DFT results

1. AsCuO₆Pt [C2/c]: r²SCAN+U electrons per atom (filled shells, As 4p) 1.1, band centre from the Fermi level (filled shells, As 4p) -6.27 eV, electrons per atom (filled shells, O 2p) 4.9, band centre from the Fermi level (filled shells, O 2p) -3.72 eV
2. MgCu5 [P-62m]: r2SCAN meta-GGA electrons per atom (filled shells, Cu 3d) 9.8, band centre from the Fermi level (filled shells, Cu 3d) -3.09 eV
3. WMo5 [Cmmm]: r2SCAN meta-GGA electrons per atom (filled shells, W 5d) 4.8, band centre from the Fermi level (filled shells, W 5d) -3.10 eV, electrons per atom (filled shells, Mo 4d) 5.2, band centre from the Fermi level (filled shells, Mo 4d) -3.01 eV
4. EuKPSe₄ [P2₁/m]: r²SCAN+rVV10 electrons per atom (filled shells, Se 4p) 4.6, band centre from the valence band top (filled shells, Se 4p) -3.62 eV
5. C₁₅H₁₁N₃O₄S [P2₁]: r²SCAN+rVV10 electrons per atom (filled shells, N 2p) 3.1, band centre from the valence band top (filled shells, N 2p) -5.50 eV, electrons per atom (filled shells, S 3p) 1.5, band centre from the valence band top (filled shells, S 3p) -7.79 eV
6. Fe₅Rh₆V [P2/m]: r2SCAN meta-GGA electrons per atom (filled shells, V 3d) 3.7, band centre from the Fermi level (filled shells, V 3d) -2.40 eV, electrons per atom (filled shells, Fe 3d) 6.4, band centre from the Fermi level (filled shells, Fe 3d) -3.85 eV, electrons per atom (filled shells, Rh 4d) 8.4, band centre from the Fermi level (filled shells, Rh 4d) -3.16 eV
7. NbTe₈Ti₄ [C2/m]: r²SCAN+rVV10 electrons per atom (filled shells, Ti 3d) 2.8, band centre from the Fermi level (filled shells, Ti 3d) -2.17 eV, electrons per atom (filled shells, Nb 4d) 4.3, band centre from the Fermi level (filled shells, Nb 4d) -2.32 eV, electrons per atom (filled shells, Te 5s) 1.8, band centre from the Fermi level (filled shells, Te 5s) -11.51 eV
8. Pd₃SnSr₂ [R3̄m]: r2SCAN meta-GGA electrons per atom (filled shells, Pd 4d) 9.5, band centre from the Fermi level (filled shells, Pd 4d) -3.07 eV, electrons per atom (filled shells, Sn 5s) 1.5, band centre from the Fermi level (filled shells, Sn 5s) -8.03 eV, electrons per atom (filled shells, Sn 5p) 3.4, band centre from the Fermi level (filled shells, Sn 5p) -2.87 eV
9. NPtSc₂Ti [P4/mmm]: r2SCAN meta-GGA electrons per atom (filled shells, Sc 3d) 1.8, band centre from the Fermi level (filled shells, Sc 3d) -2.38 eV, electrons per atom (filled shells, Ti 3d) 2.6, band centre from the Fermi level (filled shells, Ti 3d) -2.10 eV, electrons per atom (filled shells, Pt 5d) 9.0, band centre from the Fermi level (filled shells, Pt 5d) -3.25 eV
10. CuO₉S₃ [Cc]: r2SCAN meta-GGA electrons per atom (filled shells, Cu 3d) 9.2, band centre from the valence band top (filled shells, Cu 3d) -1.88 eV, electrons per atom (filled shells, S 3p) 1.6, band centre from the valence band top (filled shells, S 3p) -6.09 eV, electrons per atom (filled shells, O 2p) 4.8, band centre from the valence band top (filled shells, O 2p) -3.55 eV
11. Au₂BaMg₄ [P4₂/mnm]: r2SCAN meta-GGA electrons per atom (filled shells, Ba 5p) 6.0, band centre from the Fermi level (filled shells, Ba 5p) -13.89 eV, electrons per atom (filled shells, Au 5d) 9.8, band centre from the Fermi level (filled shells, Au 5d) -4.92 eV
12. CH₇N₇O₄ [P1̄]: r²SCAN+rVV10 electrons per atom (filled shells, N 2p) 3.2, band centre from the valence band top (filled shells, N 2p) -5.04 eV
13. MoTi₃Zn₂ [Cmmm]: r2SCAN meta-GGA electrons per atom (filled shells, Ti 3d) 3.0, band centre from the Fermi level (filled shells, Ti 3d) -1.45 eV, electrons per atom (filled shells, Mo 4d) 5.7, band centre from the Fermi level (filled shells, Mo 4d) -1.78 eV, electrons per atom (filled shells, Zn 3d) 9.9, band centre from the Fermi level (filled shells, Zn 3d) -7.12 eV
14. Au₉Ca₃Pd₂ [Immm]: r2SCAN meta-GGA electrons per atom (filled shells, Pd 4d) 9.5, band centre from the Fermi level (filled shells, Pd 4d) -2.45 eV, electrons per atom (filled shells, Au 5d) 9.8, band centre from the Fermi level (filled shells, Au 5d) -4.35 eV
15. Hf5In3B [P63/mcm]: r2SCAN meta-GGA electrons per atom (filled shells, B 2p) 2.5, band centre from the Fermi level (filled shells, B 2p) -2.46 eV
16. IrNb₂RhSn₂ [Pm]: r2SCAN meta-GGA electrons per atom (filled shells, Nb 4d) 4.1, band centre from the valence band top (filled shells, Nb 4d) -1.99 eV, electrons per atom (filled shells, Rh 4d) 8.3, band centre from the valence band top (filled shells, Rh 4d) -2.82 eV, electrons per atom (filled shells, Ir 5d) 8.0, band centre from the valence band top (filled shells, Ir 5d) -3.02 eV
17. As₄CdGa₄Se [R3m]: r2SCAN meta-GGA electrons per atom (filled shells, Cd 4d) 10, band centre from the valence band top (filled shells, Cd 4d) -8.53 eV, electrons per atom (filled shells, Ga 4s) 1.1, band centre from the valence band top (filled shells, Ga 4s) -6.93 eV, electrons per atom (filled shells, Ga 4p) 1.8, electrons per atom (filled shells, As 4s) 1.5
18. C₁₄H₁₈CuIN₄S₂ [C2/c]: r²SCAN+rVV10 electrons per atom (filled shells, N 2p) 3.5, band centre from the valence band top (filled shells, N 2p) -5.20 eV, electrons per atom (filled shells, H 1s) 0.6, band centre from the valence band top (filled shells, H 1s) -6.08 eV, electrons per atom (filled shells, Cu 3d) 9.7, band centre from the valence band top (filled shells, Cu 3d) -0.91 eV
19. Rb2Co[B6O7(OH)6]2·4H2O [P-1]: r²SCAN+U electrons per atom (filled shells, B 2p) 1.1, band centre from the valence band top (filled shells, B 2p) -5.90 eV, electrons per atom (filled shells, O 2p) 5.0, band centre from the valence band top (filled shells, O 2p) -4.01 eV
20. BrInO₃Te [P2₁/c]: r²SCAN+rVV10 electrons per atom (filled shells, Te 5p) 1.9, band centre from the valence band top (filled shells, Te 5p) -4.17 eV, electrons per atom (filled shells, Br 4p) 5.4, band centre from the valence band top (filled shells, Br 4p) -1.35 eV, electrons per atom (filled shells, O 2p) 4.9, band centre from the valence band top (filled shells, O 2p) -2.67 eV
21. BaAgScSeS2 [Cmcm]: r2SCAN meta-GGA electrons per atom (filled shells, Ag 4d) 9.7, band centre from the valence band top (filled shells, Ag 4d) -4.17 eV, electrons per atom (filled shells, Ba 5p) 6.0, band centre from the valence band top (filled shells, Ba 5p) -13.03 eV, electrons per atom (filled shells, Sc 3d) 1.6, electrons per atom (filled shells, Se 4p) 5.0
22. IrNbPtTa [Pmmm]: r2SCAN meta-GGA electrons per atom (filled shells, Ta 5d) 3.9, band centre from the Fermi level (filled shells, Ta 5d) -2.73 eV, electrons per atom (filled shells, Nb 4d) 4.3, band centre from the Fermi level (filled shells, Nb 4d) -2.67 eV, electrons per atom (filled shells, Ir 5d) 7.9, band centre from the Fermi level (filled shells, Ir 5d) -3.28 eV
23. Ba₆Cd₂In [Fmmm]: r2SCAN meta-GGA electrons per atom (filled shells, Ba 5p) 6.0, band centre from the Fermi level (filled shells, Ba 5p) -14.49 eV, electrons per atom (filled shells, Cd 4d) 10, band centre from the Fermi level (filled shells, Cd 4d) -8.92 eV, electrons per atom (filled shells, In 5s) 1.7, band centre from the Fermi level (filled shells, In 5s) -5.01 eV
24. CdCrF₆K [P3̄1c]: r²SCAN+U electrons per atom (filled shells, F 2p) 5.7, band centre from the valence band top (filled shells, F 2p) -3.40 eV